r2SCAN+rVV10 predicts that Ag6Mg3P4S16 (space group Pc) has a net moment of 0.00 μB/atom.

DFT (r2SCAN) predicts that OsBeSi (space group Ama2) has a theoretical band gap of 0.72 eV.

hybrid DFT (HSE06) predicts that AgBi4ReO10 (space group P-1) has a net moment of 0.00 μB/atom.

DFT (PBEsol) predicts that HgSn12Se24 (space group R-3) has a net moment of 0.00 μB/atom.

r2SCAN+rVV10 gives a (021)-oriented surface of Ag3SbTe4 (space group C2/m) a work function of 4.84 eV.

r2SCANh gives Mg11GaSe4S8 (space group P1) a theoretical band gap with spin-orbit coupling of 1.97 eV, a density of 2.64 g/cm³ and an energy above competing phases of 77 meV/atom.

DFT (r2SCAN) gives a (1-11)-oriented surface of PbGe12Si11O46(O2) (space group P1) (remark: may be polar) a surface energy of 0.95 J/m2.

DFT (r2SCAN) predicts that a (101)-oriented surface of YCoGa (space group Pnma) has a work function of 3.09 eV.

r2SCAN+rVV10 predicts that SrMg2N2 (space group P-3m1) has a shear modulus of 79 GPa and a Young's modulus of 189 GPa.

DFT (r2SCAN) gives LiBa3LuSi2N6 (space group Cc) an energy of formation of -1.22 eV/atom.

DFT (r2SCAN) predicts that Ca2NiAu (space group P-1) has a net moment of 0.00 μB/atom.

r2SCAN+rVV10 gives NaNbSe2 (space group P6_3/mmc) an energy of formation of -1.20 eV/atom.

r2SCAN+U predicts that Sr16Mn8O29 (space group P1) has a theoretical least direct gap of 1.61 eV.

DFT (PBEsol) predicts that CaYNiGa3 (space group I-4m2) has a net moment of 0.00 μB/atom.

DFT (r2SCAN) gives a (121)-oriented surface of ScMnCo (space group Imma) a work function of 3.74 eV.

r2SCAN+D4 predicts that Li2ThN2 (space group P-3m1) has an energy of formation of -1.25 eV/atom.

hybrid DFT (HSE06) predicts that MgGa3SnP5 (space group P1) has a theoretical band gap of 2.26 eV.

hybrid DFT (HSE06) predicts that Li2Ga2Ge2Si8Se3 (space group P-3m1) has a theoretical band gap of 0.07 eV.

DFT (r2SCAN) gives Li2CuPO4 (space group Pmn2_1) a volume of 10.1 Å³/atom.

hybrid DFT (HSE06) gives YSnS2I (space group Pnma) a theoretical least direct gap of 2.48 eV and a theoretical band gap with spin-orbit coupling of 2.40 eV.

r2SCANh gives TlAg16Al7B8Se32 (space group P-4) a theoretical band gap with spin-orbit coupling of 1.93 eV, a density of 5.58 g/cm³ and an energy above competing phases of 35 meV/atom.

hybrid DFT (HSE06) gives ordered Rb0.5K0.5CuSe (space group P-3m1) an energy of formation of -0.82 eV/atom.

DFT (r2SCAN) predicts that NiZr8As4Te8 (space group R3m) has a net moment of 0.00 μB/atom.

hybrid DFT (HSE06) gives ordered Hg0.25Cd0.5Zn0.25O (space group Pmn2_1) a theoretical band gap of 0.75 eV.